DFT results

| Crystal | Space group | Theory | Bulk modulus [GPa] | experiment |
|---|---|---|---|---|
| Ag2CuAl9 | P-3m1 | DFT-HSE06 | 88 | - |
| InGaSe₂ | R3m | PET-OMAD-S (machine-learned potential) | 46 | - |
| Ag₂ScSn | P4/mmm | PET-OMat-S (machine-learned potential) | 74 | - |
| MgCdZn₃O₅ | R3m | DFT-PBEsol | 128 | - |
| copper selenophosphate | P-43m | PET-OMAD-S (machine-learned potential) | 73 | - |
| LaAgSe2 | P2/m | PET-OMat-S (machine-learned potential) | 41 | - |
| AgInSnO₄ | I-4 | SevenNet-0 (machine-learned potential) | 48 | - |
| Co₃IrSb₄TeSe₃ | R3 | DFT-PBEsol | 125 | - |
| Cd₂Al₂S₂Se₃ | P-3m1 | PBEsol+D3(BJ) | 51 | - |
| WRuCu₂ | I-4m2 | DFT-PBEsol | 260 | - |
| HfPd2Au | I4/mmm | DFT-PBEsol | 196 | - |
| GaPO₂S₂ | P1 | SevenNet-0 (machine-learned potential) | 23 | - |
| GeNb₂SiSb₂ | P-4m2 | PET-OMat-S (machine-learned potential) | 122 | - |
| Cd₃BeS₃Te | R3m | PET-OMAD-S (machine-learned potential) | 59 | - |
| TaAlN | P4/nmm | DFT-PBEsol | 156 | - |
| WTiS₃Te | P3m1 | HSE06+D3(BJ) | 65 | - |
| BeGeP₂ | I-42d | DFT-PBEsol | 90 | - |
| Pd₅Au | P4/mmm | PET-OMat-S (machine-learned potential) | 157 | - |
| WCu₅ | P-62m | PET-OMAD-S (machine-learned potential) | 180 | - |
| Na₂LiAu₃C₆ | R32 | HISS | 41 | - |
| VZr₂Se₃S₃ | P1 | rVV10 | 37 | - |
| A15 molybdenum | - | DFT-PBEsol | 275 | Mo (bcc, Im-3m): bulk modulus 273 GPa |
| Hf₃ZrB₄ | Cm | DFT-PBEsol | 195 | - |
| NbCo₄Al | F-43m | SG4 | 240 | - |